DFT results

Q: What does one-shot HSE06 on r2SCAN+rVV10 orbitals and geometries give for a free-standing (001) slab of polar orthorhombic (Pca21) Hf0.5Zr0.5O2 with 2 cation layers (polarization along the c axis, alternating Hf/Zr layers, per 26 Å² surface cell: 2 adsorbed H2O per side, 1 H⁺ moved from the positive to the negative side) (remark: not checked against measurements; rough, as the bare film leaves this phase)?
A: The cumulative H2O adsorption energy per cell on the initially bare film (negative if energetically favoured) is -4.303 eV.

Task: estimate the r2SCAN on r2SCAN+rVV10 geometries result for a free-standing (110) film of 8 cation layers cut from cubic (Fm-3m) ZrO2 (with 3 H2O taken up on each face per 36 Å² cell) (remark: the same calculation in r2SCAN+rVV10 missed its lab check; the film left that phase as it relaxed, and what it became depends on the search; rough, as the bare film leaves this phase).
Answer: mean H2O uptake energy per molecule, relative to the adsorbate-free film (negative if downhill) -1.395 eV

Q: What does LDA on r2SCAN+rVV10 geometries give for a free-standing (001) slab of polar orthorhombic (Pca21) HfO2 with 6 cation layers (polar axis [001], 2 HF added to each side of the 26 Å² surface cell, positive and negative refer to the as-cut polarization) (remark: not checked against measurements; the film left that phase as it relaxed, and what it became depends on the search; rough, as the bare film leaves this phase)?
A: The mean HF uptake energy per molecule, relative to the adsorbate-free film (negative if downhill) is -2.528 eV.